Task: estimate the rev-vdW-DF2 on r2SCAN+rVV10 geometries result for one Se atom on free-standing monovacancy (V_C) graphene (remark: r2SCAN+rVV10 missed the one such barrier measured; partly strain, at r2SCAN+rVV10's lattice constant).
Answer: saddle-point energy for passage through the sheet relative to the isolated atom -1.75 eV